Within HSE06, the N_O-Ta_Hf complex in monoclinic HfO2 (on the O site with 3 Hf neighbours at a mean 2.08 Å, net spin 1 μB at charge +3 and 0 μB at charge +2, in a metastable form at charge +2) (remark: one charge is never the lowest (negative U); the pair isn't bound at some charges; such values missed their lab check) is found to have a PL band width W(0 K) for electron capture by the +3 state of 0.55 eV.
Mg on Si's site next to P on Si's site in beta-Si3N4 (P63/m) (in its lowest form at each charge) was studied in DD-r2SCAN (remark: not checked against measurements), where its donor level (1+/0) above Ev equals 0.64 eV, its dε(+1/0)/dP, referenced to the VBM equals -2 meV/GPa and its ∂(E_CBM − ε(+1/0))/∂P equals 16 meV/GPa.
Randomly located carbon interstitial defects (C_i) in Al3Ru2 (I4/mmm) (6.0 per 100 lattice sites) was studied in r2SCAN on PBEsol geometries, where its N(EF) equals 0.28 states/(eV atom).
Within HSE06 + one-dimensional multiphonon theory, the Mg_Zn-F_i complex in GaInO4Zn (P2/m) (with its cations ordered, net spin 1 μB at charge 0 and 0 μB at charge -1) (remark: the same atoms are lower as another defect; from an extrapolated curve; near or past the s-wave limit, so it only shows fast capture; such values missed their lab check badly, and real capture can be far faster) is found to have a σp(T = 300 K) for direct multiphonon capture of a hole at a defect of charge -1 of 9e-13 cm², a σp(T = 150 K) for direct multiphonon capture of a hole at a defect of charge -1 of 2e-12 cm², a σp(T = 450 K) for direct multiphonon capture of a hole at a defect of charge -1 of 5.5e-13 cm², a hole capture coefficient Cp at 300 K by direct multiphonon capture, initial charge state -1 of 7.3e-06 cm³/s and an Ea of the hole-capture cross-section σp(T) around 300 K (initial charge state q = -1) of -0.03 eV.
The As_N-Mn_Ga complex in hexagonal GaN (charge +2, spin 1, about C3v symmetry, nucleus: As with 1 Mn at 2.23 Å and 3 Ga at 2.32 Å, part of the defect, 2.23 Å from the atom with the most spin) was studied in DD-PBE0 on HSE06 geometries, where its eQV_zz/h at the ⁷⁵As nucleus equals 151 MHz and its ∫(ρ↑ − ρ↓) dV over the atom's Voronoi cell equals -0.115 electrons.
Within PBEsol ΔSCF on r2SCAN geometries, the B_Si-Cl_C complex in 4H-CSi (4H polytype, charge +2, on the Si site with 4 C at 1.88 to 1.89 Å and the C site with 4 Si at 1.88 to 1.90 Å, atom: C with 1 B at 1.64 Å and 3 Si at 1.90 to 1.93 Å, 1.6 Å from the defect) (remark: such values missed their lab check) is found to have a C 1s binding energy shift with respect to the corresponding site in the pristine bulk of 0.82 eV and a C 1s core-level binding energy shift relative to the average over C sites in the perfect crystal of 0.80 eV.
Within r2SCAN+rVV10, PH3 adsorbed on GaAs(110) with one OH on each top Ga and one H on each top As (coverage 0.74 per nm², intact) (remark: not checked against measurements; the surface is metastable, as it has a lower form) is found to have an adsorption energy, negative when adsorption is favourable of -0.31 eV.
Within PBEsol ΔSCF on r2SCAN+rVV10 geometries, a C atom (in a molecule with no bond to the surface; bonded to 3 H and C; one of 4 alike) of intact adsorbed SiH3(NiPr2) on clean (111) surface of rhodium (coverage 1.01 per nm²) (remark: not checked against measurements; at best metastable, as a reacted form is lower) is found to have a C 1s CLS (reference: C bonded to 3 H and C in SiH3(NiPr2) gas, adsorbate-free surface WF added) of -1.18 eV.
Within ωB97M-V//ωB97X-D3(BJ), the gas-phase dissociative ionization e⁻ + Hf(SiH3)(NMe2)3 → Hf(NMe2)3 + SiH3⁺ + 2 e⁻ (remark: not checked against measurements) is found to have a minimum energy thermochemically required for the reaction at 0 K of 11.18 eV.
One impact of a neutral 5 eV Cl atom on bare TiN(100) surface (incident along the normal, aimed at a point 0.1 Å from the highest Ti atom, on a line that passes 0.10 Å from Ti 0.2 Å below the top and 0.10 Å from N 2.2 Å below the top, slab at 0 K, depths below the host's highest atom, negative above it) was studied in r2SCAN molecular dynamics (remark: one trajectory, not a mean), where its instantaneous depth of the bombarding particle 76.1 fs into the trajectory equals -2.85 angstrom, its instantaneous depth of the bombarding particle 97.8 fs into the trajectory equals -3.49 angstrom, its instantaneous depth of the bombarding particle 170.7 fs into the trajectory equals -4.25 angstrom, its instantaneous depth of the bombarding particle 223.6 fs into the trajectory equals -3.06 angstrom, its instantaneous depth of the bombarding particle 292.1 fs into the trajectory equals -2.30 angstrom and its instantaneous depth of the bombarding particle 367.6 fs into the trajectory equals -2.76 angstrom.
Within r2SCAN, AlCo (Pm-3m) (under a constant hydrostatic tension of 2 GPa, in shear on (110) along [001], other stresses relaxed, stress and strain counted from the hydrostatic state) (remark: run without spin, though a magnetic state lies lower at the highest stress) is found to have a volumetric strain at a shear strain of 1.4% of 0.0 %, a volumetric strain at a shear strain of 3.5% of 0.1 %, a volumetric strain at a shear strain of 7% of 0.4 %, a volumetric strain at a shear strain of 10.5% of 0.9 %, a volumetric strain at a shear strain of 14% of 1.5 % and a volumetric strain at a shear strain of 17.5% of 2.3 %.
Within binary-encounter-Bethe (BEB) theory on G0W0 levels//ωB97X-D3(BJ), gaseous Zr(OEt) (name: ethoxozirconium) (remark: not checked against measurements) is found to have a peak electron-impact total ionization cross section (TICS) of 14.7 Å² and an E(σ_max) for electron-impact ionization of 62 eV.
layered hexagonal (held flat) GaN with Be on 4.17% of the cation sites and Hf on 4.17% of the cation sites (stress-free, one quasi-random Ga44Be2Hf2N48 cell) was studied in r2SCAN+rVV10, where its effective number of nearest neighbors of N equals 3.4 and its average bond length of N equals 1.927 angstrom.
Within HSE06, a regular As-As bond near the interface of Al2O3 on As-terminated In0.5Ga0.5As(001) (1.2 Å into the In0.5Ga0.5As from interface 2, the lower As-terminated (001) face of In0.5Ga0.5As against Al2O3, at a site bonded to 1 Al + 1 As + 1 Ga + 1 In) (remark: one site in one model) is found to have a shortest distance across the site, As-As (charge state 0) of 2.47 Å.
Within r2SCAN, Sb_Y in cubic O3Y2 (Ia-3) (on the Y site with 6 O neighbours at a mean 2.28 Å, net spin 0 μB at charge -2 and 1 μB at charge -3) (remark: it has rearranged away from the named sites; one charge is never the lowest (negative U); one charge would lose its carrier to a band; the host itself traps this carrier about as well; this method missed its lab check) is found to have a triple acceptor level (2-/3-) above Ev of 4.70 eV and a triple acceptor level (2-/3-) below Ec of -0.03 eV.
a near-interface interstitial O atom in the Al2O3-on-GaN(0001) stack (0.1 Å into the amorphous Al2O3 from interface 2, the N face, (000-1), of GaN against Al2O3, bonded to 3 Al at charge 0, bonded to 3 Al at charge -2) was studied in TASK (remark: one site in one model; includes a wider rearrangement of the stack; the defect moves or rebonds away from this site; not converged with the cell's size; its depth differs with its charge; the same calculation in HSE06 missed its lab check), where its Et − Ev (0/-2), GaN equals 0.79 eV.
Within optB86b-vdW, MoS2 multilayer (6 layers, AbA/BcB/AbA/BcB/CaC/AbA stacking, bottom to top) (sites lettered from the bottom, anions in capitals) (remark: not checked against measurements) is found to have an in-plane lattice constant held at the single-layer value of 3.161 angstrom, a ΔV (top vacuum − bottom vacuum) of -178.0 mV and an out-of-plane 2D polarization (positive upward) of -1.576 pC/m.
calcium and titanium co-doped AlN, hexagonal BN-like polymorph with planarity enforced, 8.33% and 8.33% of cation sites respectively (clamped to the wurtzite phase's (0001) plane at -3% biaxial strain, one quasi-random Al40Ca4Ti4N48 cell) was studied in r2SCAN (remark: not checked against measurements), where its energy relative to the wurtzite film equals 612.1 meV per formula unit.
The P_Te-v_Te complex in cubic CdTe (charge +1, Cs symmetry, further mode above the host's phonon bands: the only one, largest on a Cd with 3 Te as neighbours) was studied in r2SCAN, where its harmonic frequency ω equals 171 cm-1.
the reaction Rh(CH2CHCH2)(CO)2* → Rh(CH2CHCH2)(CO)* + CO* on Al/Rh-terminated RhAl(110) precovered with 2.0 CH3CH(CH2)CH3 per nm² (1.01 nm² cell) was studied in harmonic transition-state theory on rev-vdW-DF2 (remark: this method missed its lab check on clean surfaces' barriers; the layer rearranges into a higher form than its reference, and a lower one may exist; may be too fast, as any rise to the separated fragments isn't counted), where its log10 of the forward rate constant in s⁻¹ at 200 °C equals 10.0, its log10 of the forward rate constant in s⁻¹ at 300 °C equals 10.7, its log10 of the forward rate constant in s⁻¹ at 400 °C equals 11.1 and its log10 of the reactive sticking coefficient at 300 °C, neglecting site blocking by the layer equals 0.0.
Within rev-vdW-DF2, the band of the C-H stretch of CH3 bonded to N (the lower in wavenumber of 2 such; one mode per cell) at the reacting site after the step SiMe3(NMe2) → SiMe3* + NMe2* on bare Al(111) (1.1 nm² cell) (remark: such values missed their lab check in r2SCAN+rVV10; the product may have lower forms) is found to have a harmonic frequency ω of 2830 cm-1.
Within r2SCAN, a Ga atom (neighbours O at 1.82, 1.84, 1.85 and 1.91 Å; nearest metal Ga at 2.89 Å; 3.97 Å from the defect) at an O vacancy holding one H (charge 0; as H on metal; the missing O was bonded to 3 Ga; nearest metals Ga at 1.8 Å, Ga at 2.3 Å, Ga at 2.8 Å, Ga at 3.1 Å and Ga at 3.6 Å) in a-Ga2O3 (remark: a learned potential made the glass; this form is never the stable one in HSE06) is found to have a s-orbital spin population in the atom's PAW sphere of 0.013 electrons, a p-electron spin moment of the atom within its PAW sphere of 0.012 electrons and a d component of the site-projected spin magnetisation (PAW sphere) of 0.001 electrons.
Within HSE06, interstitial H near the interface of pseudomorphic Si on Si0.75Ge0.25(001) (2.7 Å into the Si0.75Ge0.25 from interface 1, bonded to 2 Si at charge +1, bonded to 1 Si at charge -1) (remark: one site in one model; this method missed its lab check) is found to have an effective U for charge state 0 of -0.30 eV.
Within r2SCAN, an O atom (bonded to 2 Ga and 2 Zn; to 2 Ga and 1 Zn without the defect; 2.35 Å from the defect) at an O vacancy with one H 2.4 Å away (charge -1; as H on metal; the missing O was bonded to 3 Ga; the metals nearest to the vacant site are Ga at 1.4 Å, Zn at 2.0 Å, Ga at 2.3 Å, Zn at 3.0 Å and Ga at 3.2 Å) in amorphous indium gallium zinc oxide with an atomic ratio of In:Ga:Zn = 1:2:1 (remark: not checked against measurements; a learned potential made the glass; metals trap two of the electrons, and in HSE06 such forms are almost never as stable as charge +1; without the cell's charged background, about 0.2 eV higher per unit of positive charge; with the core hole its sign may differ) is found to have an initial-state O 1s core-level shift (CLS) from the mean O binding energy in the defect-free film of -0.31 eV and a change in the atom's initial-state O 1s binding energy on introducing the defect of -0.42 eV.